Calculated properties

We ran PBEsol on HSE06 geometries on the V_O–Sr_Hf complex in m-HfO₂ (charge +1, spin 1/2, on the O site with 3 Hf at a mean 2.08 Å, about C1 symmetry, nucleus: Hf with 7 O at 2.06 to 2.24 Å, 3.54 Å from the atom with the most spin) (remark: this charge is never the stable one; the isotropic part lacks core polarization) and found that its Hf-177 isotropic HFCC is -6.66 MHz and its ¹⁷⁷Hf anisotropic hyperfine parameter b (A∥ = a + 2b) is -0.18 MHz.